crystal & case & method & result \\
\hline
SiGe model cluster SiH2(GeH3)-GeH3 at the second transition state of its silicon–germanium bond scission by HF in aqueous medium & 3 further explicit waters, etchant at 1 mol/L, associative path; at this point: Si-Ge breaks & B3LYP-D4/C-PCM & Si-Ge bond distance (bond to the leaving group) 2.879 angstrom; magnitude of the imaginary wavenumber 69 cm⁻¹ \\
gaseous Si(GeH3)F3⁻ & doublet, anion of: trifluoro(germyl)silane & ωB97X-D3(BJ) & Si–Ge distance 2.526 angstrom; shortest center-to-ligand Si-F distance 1.640 angstrom; maximum centre-to-ligand Si–F distance 1.663 angstrom; smallest fluorine–silicon–fluorine angle 97 °; maximum F-Si-F angle 103 °; minimum F-Si-Ge angle 98 ° \\
second transition state in the aqueous oxidation of the Si-Ge bond of Si(GeH3)(OH)2-GeH3 (a cluster model of SiGe) by H2O2 with HCl & 3 further explicit waters, etchant at 1 mol/L, its parts already together, multistep oxidation; at this point: Ge-O forms, Si-Ge breaks, O-O breaks and H transfer & B3LYP-D4/C-PCM & Si-Ge bond distance (bond to the leaving group) 2.511 angstrom; magnitude of the imaginary wavenumber 422 cm⁻¹ \\
third transition state (TS3) in the mechanism by which HF breaks the Si–Ge bond of SiH2(OH)-Ge(SiH3)3 (a cluster representing SiGe) in water & 3 further explicit waters, etchant at 1 mol/L, associative path; at this point: H transfer & B3LYP-D4/C-PCM & Si-Ge bond distance (bond to the leaving group) 4.613 angstrom; magnitude of the imaginary wavenumber 1115 cm⁻¹ \\